Computed values

## an O vacancy with 2 N in place of 2 O beside it near the interface of orthorhombic HfO2(100) on amorphous SiO2, 0.7 Å into the orthorhombic HfO2 from interface 1
HSE06 results
remark: one site in one model; involves a charge at which two N have bonded as N2 or its anion; the defect moves or rebonds away from this site; includes a wider rearrangement of the stack; this method missed its lab check
transition level above valence band of orthorhombic HfO2 (+4/+3): 2.37 eV
transition level above valence band of orthorhombic HfO2 (+3/0): 3.50 eV

## Mo at the Σ5 (310)[001] symmetric tilt grain boundary in bcc W, 1.26 solute atoms per nm²
r2SCAN results
remark: this method missed its lab check
segregation energy from its most stable site in bulk W (negative if bound) (most stable site): -0.11 eV

## ZnInGaO4 (zinc indium gallium oxide) [R3m], Pb_{Zn}, ordered host, 1×10²⁰ defects per cm³ in charge state +2, at 300 K, within the RTA, excluding free-carrier scattering
HSE06 (partly with r²SCAN force constants) + T-matrix and Boltzmann transport results
remark: the same calculation in r2SCAN missed its lab check on dopants that give free carriers; the defect's scattering is probably a little low; the real, disordered material conducts heat much less well
phonon frequency (below which 50% of the heat is carried): 1.3 THz
phonon mean free path (below which 50% of the heat is carried): 200 nm

## the reaction RhF6* → RhF5* + F* on Si-terminated MnP-type RhSi(011) (axes b < a < c) precovered with 12.6 H per nm², 1.58 nm² cell
harmonic transition-state theory on rev-vdW-DF2 results
remark: this method missed its lab check on clean surfaces' barriers; it may split as it lands; may be too fast, as any rise to the separated fragments isn't counted
log10 of the forward rate constant in s⁻¹ (200 °C): 11.0
log10 of the forward rate constant in s⁻¹ (300 °C): 11.3
log10 of the forward rate constant in s⁻¹ (400 °C): 11.5

## O-vacancy center plus extra H in the near-interface region of the Al2O3/Ge(001) structure, interface 1 (upper Ge(001) against Al2O3) + 0.4 Å into a-Al2O3
r2SCAN results
remark: one site in one model; includes a wider rearrangement of the stack; its rebonding leaves an atom further out short of a bond; not checked against measurements
binding energy (positive if bound) relative to a free H atom (charge 0 before and after): 2.47 eV

## amorphous In-Ga-Zn oxide (In:Ga:Zn = 1:3:2), O atom (bonded to 2 Ga and 1 Zn; 3.05 Å from the defect) at interstitial H (charge +1; as a hydroxyl; nearest metals Ga at 2.4 Å, Ga at 2.5 Å, Ga at 2.5 Å, Zn at 2.6 Å and In at 3.1 Å)
r2SCAN results
remark: such values missed their lab check; a learned potential made the glass
quadrupole coupling C_Q of ¹⁷O: 5.75 MHz
field-gradient asymmetry η: 0.20

## amorphous In-Ga oxide (In:Ga = 2:1), O atom (neighbours Ga at 1.91 Å (which has 6 O), In at 2.06 Å (5 O), In at 2.12 Å (6 O)), defect-free, quenched sample 5
r2SCAN results
remark: not checked against measurements; a learned potential made the glass
initial-state O 1s binding-energy shift (relative to its element's mean in the defect-free film): -0.53 eV

## hydroxylated wurtzite ZnO(0001) (5.6 bridging OH/nm²), N atom (in C4H13N2OSn; bonded to 2 C and Sn, and to Zn of the surface) of the adsorbed product of the step O-Sn(NMe2)3* + H2O → O-Sn(NMe2)2(OH)* + HNMe2 (earlier: Sn(NMe2)4 binds at O-H and loses NMe2 as HNMe2), at a coverage of 0.92/nm²
PBEsol ΔSCF on r²SCAN+rVV10 geometries results
remark: not checked against measurements; the slab has an unscreened polarization field; the product may have lower forms
core-level N 1s binding-energy shift (relative to N bonded to 2 C and Sn in gaseous Sn(NMe2)4): -1.91 eV

## the reaction SiCl4* → SiCl3* + Cl* on Si-terminated IrSi(011) (axes b < a < c) precovered with 5.1 F per nm², 1.57 nm² cell
rev-vdW-DF2 results
remark: this method missed its lab check on clean surfaces' barriers; the barrier may be too high, as the path starts above the reactants' lowest state; the surface itself rearranges; the layer rearranges into a higher form than its reference, and a lower one may exist
activation barrier from the adsorbed reactant: 1.99 eV
energy of the transition state relative to the gas-phase reactant: 1.53 eV
energy of the transition state less that on the clean surface, both relative to the gas: 1.18 eV

## zircon-type O4SiZr, V_{Si}, M_tot = 1 μ_B at q = -1, M_tot = 0 μ_B at q = -2, metastable state at q = -2
r2SCAN results
remark: one charge is never the lowest (negative U); such values missed their lab check
relaxation energy (charge -1, from the geometry of charge -2): 1.80 eV
relaxation energy (charge -2, from the geometry of charge -1): 1.69 eV

## F on O's site in amorphous Ga-Zn oxide (Ga:Zn = 1:1), at an O site originally bonded to Ga at 1.86 Å, Ga at 1.87 Å, Zn at 1.93 Å, Fermi level at the conduction band minimum, against ½F2 and ½O2
r2SCAN results
remark: a learned potential made the glass; not checked against measurements; one site in one model; includes a lasting rearrangement of the glass
formation energy (charge -1): -0.10 eV

## bare (0001)-oriented cobalt surface, surface Co atom (bonded to 9 Co, and to Al of the adsorbate; level with the adsorbate-free surface's top heavy atom; one of 3 alike) beside the adsorbed product of the step AlMe* → Al* + Me* (earlier: AlMe3 monomer dissociates at its bond to Me, then the fragment gives Me to the face), at a coverage of 1.19/nm²
RPBE ΔSCF on r²SCAN+rVV10 geometries results
remark: its lab check passed, but had no case like this; the product may have lower forms; about the mean of a spin-split line
core-level Co 2p3/2 binding-energy shift (relative to the substrate's own line): -0.08 eV

## bare (111)-oriented iridium surface, ordered monolayer of the thiol C11H24OS (R-SH → RS* + ½ H2, R = 11-hydroxyundecyl)
rev-vdW-DF2 results
remark: this kind of calculation missed its lab check
packing density with the lowest energy per molecule (out of 3.93, 4.49 and 5.24): 3.93 molecules/nm²

## θ-Al2O3 [C2/m], V_{O}–H_{i} pair, q = +1, 3-coordinate O site, point group Cs
PBEsol at r²SCAN's lattice results
remark: the H fills the vacancy
bond length H-Al (the shortest at the defect): 1.727 Å

## initially bare MgO(100), with O replaced by 2 F at 5.7 per nm², recoil ejection of MgF from the surface, one trajectory at a recoil energy of 16.85 eV, collective outward-normal kick to MgF including bridging ligands, 1 Mg-O, 3 Mg-F and 2 F-Mg surface bonds, Mg 0.16 Å below the highest atom, 1.41 nm² cell, 0 K
r²SCAN molecular dynamics results
rise of the MgF (at 50.87 fs): 3.51 Å
rise of the MgF (at 61.46 fs): 4.01 Å
rise of the MgF (at 73.65 fs): 4.51 Å
rise of the MgF (at 89.45 fs): 5.05 Å
rise of the MgF (at 108.72 fs): 5.55 Å
rise of the MgF (at 131.62 fs): 6.03 Å

## the reaction SiH2Cl2* → SiH2Cl* + Cl* on Si-terminated TaSi2(10-12) precovered with 9.2 Cl per nm², 1.53 nm² cell
harmonic transition-state theory on RPBE//rev-vdW-DF2 results
remark: the layer has a lower arrangement that the search missed; the surface itself rearranges; counts from the reactant's rearranged layer; the top may be too high, as its layer is in a higher form than the reactant's; may include a further rebuilding of the surface; the layer is metastable; only an estimate, as no saddle converged
log10 of the reaction probability per collision from the gas (300 °C, if the layer doesn't block it): -42.3

## 4H-SiC [P63mc], P on Si's site next to Ti on Si's site, 4H polytype, charge 0, spin 1/2, on the quasi-cubic site of Si and the quasi-cubic site of Si, about C1 symmetry, nucleus: Si with 4 C at 1.87 to 1.90 Å, 3.03 Å from the atom with the most spin
HSE06 results
remark: the isotropic part lacks core polarization
principal ²⁹Si hyperfine value (smallest in size): -21.4 MHz
principal ²⁹Si hyperfine value (middle in size): -22.0 MHz
principal ²⁹Si hyperfine value (largest in size): -23.9 MHz

## a-In-Ge-O (In:Ge = 5:1) containing an H_i defect, averaged over sites
DD-PBE0 results
remark: a learned potential made the glass; not checked against measurements; leaves out levels buried in the valence band, so may be too shallow; some of its traps are shallow in r2SCAN, and may ionise in a larger cell
filled Kohn-Sham defect level relative to the conduction band minimum (charge -1, as a hydroxyl beside two trapped electrons): -1.71 eV

## Ge, Se_{Ge}, q = +1, 1 unpaired spin
r²SCAN + T-matrix results
remark: not checked against measurements; leaves out scattering by the defect's spin or reorientation; sensitive to a small gap between the defect's levels
lowest resonant phonon-scattering frequency (sharp or broad, from the scattering phase shifts): 4.5 THz

## diffusion of the pair of substitutional Mg and a vacancy on Ni sites along the Σ3 (111)[1-10] symmetric tilt grain boundary in CsCl-type NiAl
r2SCAN results
remark: not checked against measurements
segregation energy from the same defect in bulk NiAl (negative if bound): -0.75 eV

## amorphous oxide with a metal composition of In:Ga:Zn = 2:1:3, O atom (bonded to 1 In and 3 Zn; to 2 In and 2 Zn without the defect; 3.09 Å from the defect) at an O vacancy (charge 0; the missing O was bonded to 1 Ga and 3 Zn; nearest metals Ga at 1.6 Å, Zn at 1.7 Å, Zn at 1.9 Å, Zn at 2.4 Å and Zn at 3.4 Å)
r2SCAN results
remark: such values missed their lab check; a learned potential made the glass
quadrupole coupling C_Q of ¹⁷O: 2.17 MHz
field-gradient asymmetry η: 0.46

## the gas-phase insertion SiH2Cl2 + GeH2 → GeH2ClSiH2Cl
ωB97M-V//ωB97X-D3(BJ) results
Eckart tunneling factor at the highest transition state (100 °C): 1
Eckart tunneling factor at the highest transition state (200 °C): 1
Eckart tunneling factor at the highest transition state (300 °C): 1
Eckart tunneling factor at the highest transition state (400 °C): 1

## crystalline PdCl2 [Pnnm], etch reaction PdCl2(s) + CH3CN(g) → PdCl2(CH3CN)(g)
rev-vdW-DF2//r²SCAN+rVV10 results
remark: only r2SCAN+rVV10 has a lab check's verdict
overall reaction energy per atom removed: 1.35 eV

## gaseous Ru(CO)(CNMe), name: carbonyl(methyl isocyanide)ruthenium
binary-encounter-Bethe (BEB) theory on G0W0 levels//ωB97X-D3(BJ) results
remark: not checked against measurements; a ground state's spin is unsure
total electron-impact ionization cross section at 50 eV: 17.8 Å²
total electron-impact ionization cross section at 70 eV: 18.6 Å²
total electron-impact ionization cross section at 100 eV: 18.2 Å²
total electron-impact ionization cross section at 200 eV: 14.6 Å²
total electron-impact ionization cross section at 500 eV: 8.70 Å²
total electron-impact ionization cross section at 1000 eV: 5.30 Å²

## monoclinic O2Zr [P21/c], N_{i}, net spin moment: 0 μB for charge -1, 1 μB for charge -2
r2SCAN results
remark: one charge is never the lowest (negative U)
mass-weighted displacement ΔQ between the charge states (-1/-2): 7.44 amu^½ Å
largest displacement of an atom between the charge states (-1/-2): 1.23 Å

## Hf monomer on monolayer MoTe2
rev-vdW-DF2 results
remark: the same calculation in r2SCAN+rVV10 missed its lab check on barriers; the adatom is metastable, as it's lower once it enters or rearranges the surface; assumes that the spin changes freely along the path
hopping diffusion barrier in the easiest direction: 0.648 eV

## clean Si(111)-(2×2) adatom–rest-atom surface, C atom (bonded to H and 2 C) of intact adsorbed acetylacetone (enol), at a coverage of 0.65/nm²
r²SCAN ΔSCF on r²SCAN+rVV10 geometries results
remark: the real surface's full reconstruction is left out; at best metastable, as a reacted form is lower
core-level C 1s binding energy (from the vacuum level of the adsorbate-free surface, calibrated to one measured line): 288.92 eV

## rutile O2Sn, Zn_{Sn}, net spin moment: 2 μB for charge 0, 1 μB for charge -1
HISS + one-dimensional multiphonon theory with HSE06 coupling results
remark: the same atoms are lower as another defect; from an extrapolated curve; near or past the s-wave limit, so it only shows fast capture; such values missed their lab check badly, and real capture can be far faster
direct multiphonon capture cross-section at 300 K (hole capture at charge -1): 2e-13 cm²

## clean monoclinic HfO2(001), ordered monolayer of the thiol C11H25NS (R-SH → RS* + H*, R = 11-aminoundecyl, H* on a surface anion)
r²SCAN+rVV10 on rev-vdW-DF2 geometries results
remark: not checked against measurements; the surface may rebuild to a lower form; a small difference, which magnifies errors
reaction energy per added molecule (on going from 2.53 to 3.79 per nm², negative if favourable): -3.0 eV

## the reaction 2 Al(CH3)2Cl(g) + 1/3 [CuI]3(g) → Cu(s) + Al(CH3)2I(g) + Al(CH3)Cl2(g) + CH3(g)
CCSD(T) with measured sublimation enthalpies results
reaction enthalpy at 298 K: 1.24 eV

## GaN (gallium nitride), Ca_{Ga}–Mg_{Ga} pair, charge 0, spin 1, about C1 symmetry, nucleus: Ca with 4 N at 2.19 to 2.27 Å, part of the defect, 2.23 Å from the atom with the most spin
PBEsol on HSE06 geometries results
remark: the isotropic part lacks core polarization
isotropic ⁴³Ca hyperfine coupling a: 2.10 MHz
axial ⁴³Ca hyperfine coupling b (A∥ = a + 2b): -2.74 MHz

## amorphous indium gallium oxide with an atomic In:Ga ratio of 1:1, O atom (of those within 4 Å) whose 1s level changes most at an O vacancy (charge 0)
LAK with a full core hole on r²SCAN geometries results
remark: such values missed their lab check; a learned potential made the glass; some sites may ionize in a larger cell; some sites aren't minima in HSE06; some sites include a lasting rearrangement of the glass
shift of the centroid of the O K-edge absorption (relative to the same atom without the defect, mean over 32 sites): -0.07 eV
shift of the centroid of the O K-edge absorption (relative to the same atom without the defect, lowest of 32 sites): -0.59 eV
shift of the centroid of the O K-edge absorption (relative to the same atom without the defect, highest of 32 sites): 0.34 eV
scatter (1σ) of the shift of the centroid of the O K-edge absorption (over 32 sites): 0.22 eV
shift of the centroid of the O K-edge absorption (relative to the same atom without the defect, mean over the 5 sites where it's bonded to 3 Ga): -0.16 eV
shift of the centroid of the O K-edge absorption (relative to the same atom without the defect, mean over the 11 sites where it's bonded to 2 In and 1 Ga): -0.06 eV